MACE-MPA-0 (machine-learned potential) run on orthorhombic CsMgZn3Sb3 (Pmm2) (remark: without LO-TO splitting) finished: top optical phonon = 238 cm⁻¹
SCAN+rVV10 run on rhombohedral La2RuCu3 (R-3m) (remark: doubtful: it includes the strain energy of another functional's geometry) finished: energy of formation = -0.2 eV per atom
TM run on L12 TaRh3 (Pm-3m) finished: density of states within about 0.2 eV of the Fermi level = 0.505 states/eV per atom, mean Fermi velocity = 5.338 10⁵ m/s
PET-OMat-S (machine-learned potential) run on hexagonal Ta2NbN3 (P-62c) finished: lowest optical phonon at the zone centre (negative if imaginary) = 156.0 cm⁻¹
r²SCAN run on trigonal InMnGaF6 (P312), +1.5% biaxial strain in the (0001) plane finished: largest spin moment on one atom = 4.451 μB, energy relative to the unstrained cell = 2.089 meV/atom, mean in-plane stress, positive in tension = 1.358 GPa
MACE-MPA-0 (machine-learned potential) run on cubic K2ZrRuO6 (Fm-3m) finished: bulk modulus = 142 GPa
PBEsol run on rhombohedral Ti7TaC4 (R3m) finished: bulk modulus = 152 GPa
AM05 run on tetragonal ordered Hf0.5Zr1.5Cu (P4mm) finished: density of states within about 0.2 eV of the Fermi level = 0.592 states/eV per atom